Computed values

crystal & space group & case & theory & remark & result \\
\hline
Ca$_{2}$PtAu & #38 & - & rSCAN & - & DOS within ~0.2 eV of E$_{F}$ 0.344 states/eV per atom; Fermi-surface average of v$_{F}$ 6.482 10⁵ m/s \\
AuCuGa2Te2Se2 & C2 & - & PET-MAD-S 1.6+D3(BJ) (machine-learned potential) & - & formation enthalpy -0.35 eV atom⁻¹ \\
NbRuP & #216 & - & LDA & - & formation enthalpy -0.62 eV atom⁻¹ \\
SnHgS2 & P3m1 & +1.5% uniaxial strain along [11-20], other dimensions held & PET-OMAD-S (machine-learned potential) & doubtful: it relaxed to a cell whose proportions differ from the given one's by over 8% & strain energy E$_{s}$ 1.367 meV per atom; uniaxial tensile stress (negative in compression) 1.081 GPa \\